Calculated properties

Eu5Cd2Sb5F [Cmcm]
functional: r2SCAN+rVV10
d_NN(Eu–F): 2.48 Å
d_NN(Cd–Sb): 2.84 Å
d_NN(Sb–Sb): 2.92 Å
d_NN(Eu–Sb): 3.19 Å

Zr-Pd-Au-Al compound Zr2PdAu3Al2 [P3m1]
functional: r2SCAN
d_NN(Pd–Al): 2.60 Å
d_NN(Au–Al): 2.67 Å
d_NN(Zr–Pd): 2.82 Å
d_NN(Zr–Au): 2.83 Å

Ti-Pd-Cu compound Ti2Pd2Cu3 [C2/m]
functional: r2SCAN
d_NN(Cu–Cu): 2.52 Å
d_NN(Ti–Pd): 2.65 Å

Li-Pd-Pt compound LiPd6Pt [Fm-3m]
functional: r2SCAN
d_NN(Li–Pd): 2.74 Å
d_NN(Pd–Pt): 2.74 Å